Compound; Symmetry; Case; Functional; Remark; Result
NaMgF3; Cmcm; holes; HSE06 + spin-orbit coupling; -; "Seebeck coefficient at 300 K and a carrier concentration of 1e+18 cm⁻³ 760 uV/K; Seebeck coefficient at 300 K and a carrier concentration of 1e+19 cm⁻³ 563 uV/K; Seebeck coefficient at 300 K and a carrier concentration of 1e+20 cm⁻³ 371 uV/K; Seebeck coefficient at 300 K and a carrier concentration of 1e+21 cm⁻³ 214 uV/K"
Sr2AgAuO4; C2/m; free holes; HSE06 + spin-orbit coupling; -; "Seebeck coefficient at 300 K and a carrier concentration of 1e+18 cm⁻³ 630 uV/K; Seebeck coefficient at 300 K and a carrier concentration of 1e+19 cm⁻³ 433 uV/K; Seebeck coefficient at 300 K and a carrier concentration of 1e+20 cm⁻³ 243 uV/K; Seebeck coefficient at 300 K and a carrier concentration of 1e+21 cm⁻³ 90 uV/K"
α-BaZrF6; -; free holes; r2SCAN + spin-orbit coupling; The holes are so heavy that they may hop rather than move in bands, which the calculation assumes; "Seebeck coefficient at 300 K and a carrier concentration of 1e+18 cm⁻³ 766 uV/K; Seebeck coefficient at 300 K and a carrier concentration of 1e+19 cm⁻³ 567 uV/K; Seebeck coefficient at 300 K and a carrier concentration of 1e+20 cm⁻³ 370 uV/K; Seebeck coefficient at 300 K and a carrier concentration of 1e+21 cm⁻³ 177 uV/K"
MgCdSeS; R3m; holes; HSE06 + spin-orbit coupling; -; "Seebeck coefficient at 300 K and a carrier concentration of 1e+18 cm⁻³ 475 uV/K; Seebeck coefficient at 300 K and a carrier concentration of 1e+19 cm⁻³ 282 uV/K; Seebeck coefficient at 300 K and a carrier concentration of 1e+20 cm⁻³ 118 uV/K; Seebeck coefficient at 300 K and a carrier concentration of 1e+21 cm⁻³ 44 uV/K"
BaYCuSeS2; Cmcm; free holes; r2SCAN + spin-orbit coupling; -; "Seebeck coefficient at 300 K and a carrier concentration of 1e+18 cm⁻³ 503 uV/K; Seebeck coefficient at 300 K and a carrier concentration of 1e+19 cm⁻³ 310 uV/K; Seebeck coefficient at 300 K and a carrier concentration of 1e+20 cm⁻³ 153 uV/K; Seebeck coefficient at 300 K and a carrier concentration of 1e+21 cm⁻³ 61 uV/K"
AgBSe2; I-42d; free holes; r2SCAN + spin-orbit coupling; -; "Seebeck coefficient at 300 K and a carrier concentration of 1e+18 cm⁻³ 566 uV/K; Seebeck coefficient at 300 K and a carrier concentration of 1e+19 cm⁻³ 377 uV/K; Seebeck coefficient at 300 K and a carrier concentration of 1e+20 cm⁻³ 221 uV/K; Seebeck coefficient at 300 K and a carrier concentration of 1e+21 cm⁻³ 100 uV/K"
rock-salt BaTe; Fm-3m; free holes; r2SCAN + spin-orbit coupling; -; "Seebeck coefficient at 300 K and a carrier concentration of 1e+18 cm⁻³ 485 uV/K; Seebeck coefficient at 300 K and a carrier concentration of 1e+19 cm⁻³ 290 uV/K; Seebeck coefficient at 300 K and a carrier concentration of 1e+20 cm⁻³ 120 uV/K; Seebeck coefficient at 300 K and a carrier concentration of 1e+21 cm⁻³ 46 uV/K"
AgCuIn2Te2Se2; C2; free holes; HSE06 + spin-orbit coupling; -; "Seebeck coefficient at 300 K and a carrier concentration of 1e+18 cm⁻³ 394 uV/K; Seebeck coefficient at 300 K and a carrier concentration of 1e+19 cm⁻³ 216 uV/K; Seebeck coefficient at 300 K and a carrier concentration of 1e+20 cm⁻³ 102 uV/K; Seebeck coefficient at 300 K and a carrier concentration of 1e+21 cm⁻³ 38 uV/K"
SrP2; P21/c; free holes; HSE06 + spin-orbit coupling; -; "Seebeck coefficient at 300 K and a carrier concentration of 1e+18 cm⁻³ 528 uV/K; Seebeck coefficient at 300 K and a carrier concentration of 1e+19 cm⁻³ 330 uV/K; Seebeck coefficient at 300 K and a carrier concentration of 1e+20 cm⁻³ 142 uV/K; Seebeck coefficient at 300 K and a carrier concentration of 1e+21 cm⁻³ 41 uV/K"
In7RhGeO8; F-43m; free holes; HSE06 + spin-orbit coupling; -; "Seebeck coefficient at 300 K and a carrier concentration of 1e+18 cm⁻³ 841 uV/K; Seebeck coefficient at 300 K and a carrier concentration of 1e+19 cm⁻³ 643 uV/K; Seebeck coefficient at 300 K and a carrier concentration of 1e+20 cm⁻³ 444 uV/K; Seebeck coefficient at 300 K and a carrier concentration of 1e+21 cm⁻³ 246 uV/K"
GaAl7N8; Cm; electrons; r2SCAN + spin-orbit coupling; -; "Seebeck coefficient at 300 K and a carrier concentration of 1e+18 cm⁻³ -340 uV/K; Seebeck coefficient at 300 K and a carrier concentration of 1e+19 cm⁻³ -157 uV/K; Seebeck coefficient at 300 K and a carrier concentration of 1e+20 cm⁻³ -43 uV/K"
ZrCl; R-3m; free holes; r2SCAN + spin-orbit coupling; The undoped crystal's own electrons and holes change the coefficient by 10 μV/K or more up to 10²⁰ per cm³ at 300 K, up to 10²⁰ at 600 K and up to 10²¹ at 900 K, and the second set's often at heavier doping and lower temperature too. Those values, of which some even have their sign reversed, hang on the overlap, and on giving electrons and holes the same relaxation time. r2SCAN can close a real gap. HSE06 gives these bands no gap; "Seebeck coefficient at 300 K and a carrier concentration of 1e+18 cm⁻³ -38 uV/K; Seebeck coefficient at 300 K and a carrier concentration of 1e+19 cm⁻³ -38 uV/K; Seebeck coefficient at 300 K and a carrier concentration of 1e+20 cm⁻³ -34 uV/K; Seebeck coefficient at 300 K and a carrier concentration of 1e+21 cm⁻³ 16 uV/K"